{"compound": "Ca₃Ga₂Ge₂ (calcium gallium germanide)", "space_group": "No. 71", "system": "(010)-oriented surface, 11.1-Å-thick slab", "method": "DFT (PBEsol)", "surface energy γ [J/m²]": 1.05}
{"compound": "Zn5S3Te2", "space_group": "R3m", "system": "Cl substituting for S (site 3 of 3), 1 in 12", "method": "MACE-MPA-0 (machine-learned potential)", "substitutional energy [eV]": 0.28}
{"compound": "VCu₃Se₃S", "space_group": "No. 160", "method": "MACE-MPA-0+D3(BJ) (machine-learned potential)", "bulk modulus [GPa]": 43}
{"compound": "Hf₆ZnSn₂ intermetallic", "system": "(10-10) film, thickness ≈ 13 Å, indices referred to the ordered cell, Pb substituted for the outermost Sn", "method": "r2SCAN meta-GGA", "remark": "doubtful: the average over energy may be far from the value at the Fermi level itself, and can even change the other way", "average DOS within approximately ±0.2 eV of the Fermi level [states/eV per atom]": 0.927}
{"compound": "Na₂CrF₄ (sodium chromium fluoride)", "space_group": "No. 14", "system": "(010)-oriented surface, 18.7-Å-thick slab", "method": "r²SCAN+rVV10", "largest atomic spin magnetic moment [Bohr magnetons]": 3.259}
{"compound": "BeAg₂SnS₄ (beryllium silver tin sulfide)", "space_group": "No. 82", "system": "(100)-oriented surface, 5.6-Å-thick slab", "method": "HISS", "remark": "doubtful: it includes the strain energy of another functional's geometry", "surface energy γ [J/m²]": 0.64}
{"compound": "La₂ZnSi (lanthanum zinc silicide)", "space_group": "No. 11", "method": "DFT (PBEsol)", "average DOS within approximately ±0.2 eV of the Fermi level [states/eV per atom]": 0.912, "G_VRH [GPa]": 15.70, "Hill-averaged Young's modulus [GPa]": 42.87, "Poisson's ratio (Hill)": 0.365, "longitudinal wave speed c_L in a polycrystal [km s⁻¹]": 3.489, "transverse elastic wave velocity in the polycrystal [km s⁻¹]": 1.608}
{"compound": "V₃B₂ (vanadium boride)", "space_group": "No. 127", "system": "vanadium-site Pb (6-fold site), 1 out of 18", "method": "rVV10", "average DOS within approximately ±0.4 eV of the Fermi level [states/eV per atom]": 0.451}
{"compound": "SrLa₅In₆ intermetallic", "space_group": "No. 71", "system": "(001)-oriented surface, 8.3-Å-thick slab", "method": "r2SCAN meta-GGA", "surface energy γ [J/m²]": 0.85}
{"compound": "Pd₆CuZn₂ intermetallic", "space_group": "No. 69", "system": "(100)-oriented surface, 6.0-Å-thick slab", "method": "r2SCAN meta-GGA", "calculated bandgap energy [eV]": 0.00}
{"compound": "chalcopyrite SnCdSb₂", "method": "DFT (PBEsol)", "G_VRH [GPa]": 18.23, "Hill-averaged Young's modulus [GPa]": 47.92, "single-crystal elastic constant C11 [GPa]": 59.11, "single-crystal elastic constant C12 [GPa]": 35.08, "single-crystal elastic constant C13 [GPa]": 34.98, "single-crystal elastic constant C33 [GPa]": 58.80}
{"compound": "Ba₅In₂Sn intermetallic", "space_group": "No. 69", "system": "Sn-site Ga, 1 out of 4", "method": "optPBE-vdW", "average DOS within approximately ±0.4 eV of the Fermi level [states/eV per atom]": 1.144}
{"compound": "Y₂HfGa₂ intermetallic", "space_group": "No. 127", "system": "(100)-oriented surface, 10.9-Å-thick slab", "method": "HSE06 hybrid DFT", "remark": "doubtful: it includes the strain energy of another functional's geometry", "surface energy γ [J/m²]": 1.75}
{"compound": "Al₄Zr₂C₅ (aluminum zirconium carbide)", "space_group": "No. 166", "method": "optPBE-vdW", "average DOS within approximately ±0.4 eV of the Fermi level [states/eV per atom]": 0.167}
{"compound": "Sc₃CoAl₃Sn₂ intermetallic", "space_group": "No. 157", "system": "Al-site In, 1 out of 9", "method": "HSE06 hybrid DFT", "average DOS within approximately ±0.4 eV of the Fermi level [states/eV per atom]": 0.299}
{"compound": "MgCa₃S₂O₂", "space_group": "No. 65", "method": "vdW-DF-cx", "volume per atom [Å³ per atom]": 17.8}
{"compound": "ordered In₀.₇₅Ga₀.₂₅Se", "space_group": "No. 160", "method": "r²SCAN+D3(BJ)", "calculated largest energy gap near the Fermi level [eV]": 0.769, "calculated E_gap (HOMO-LUMO) [eV]": 0.769}
{"compound": "Ti3RhCo2Ir6", "space_group": "P2/m", "method": "DFT (PBEsol)", "transverse elastic wave velocity in the polycrystal [km s⁻¹]": 3.208, "θ_D from elastic constants [K]": 447.5}
{"compound": "cinnabar HgTe", "system": "Hg-site Ca, 1 out of 12", "measured": "undoped HgTe (zincblende, F-43m): band gap = 0.0 eV (298 K, zero-gap, direct)", "method": "r²SCAN0", "calculated largest energy gap near the Fermi level [eV]": 1.885, "calculated E_gap (HOMO-LUMO) [eV]": 1.885}
{"compound": "NiAuIn₄ intermetallic", "space_group": "No. 123", "system": "neutral missing Au atom, 24-atom cell, chemical potentials of the pure elements", "method": "DFT-LDA", "remark": "doubtful: it includes the strain energy of another functional's geometry", "energy of formation [eV]": 1.50}
{"compound": "Ag₂Al intermetallic", "space_group": "No. 189", "system": "neutral antisite Ag on the Al sublattice (site 1 of 2), in the aluminum-rich limit, using a cell of 27 atoms", "method": "r2SCAN meta-GGA", "remark": "doubtful", "energy of formation [eV]": 0.02}
{"compound": "InPbCsBr₄Cl₂", "space_group": "No. 5", "method": "r2SCAN meta-GGA", "formation enthalpy [eV/atom]": -1.46}
{"compound": "In₃Te (indium telluride)", "space_group": "No. 123", "system": "(110)-oriented surface, 11.1-Å-thick slab", "method": "SevenNet-l3i5 (machine-learned potential)", "surface energy γ [J/m²]": 0.17}
{"compound": "MgHfNi2Bi2", "space_group": "I-42d", "system": "(110) surface, 4.4 Å film", "method": "optB88-vdW", "ionization potential (IP) [eV]": 3.87}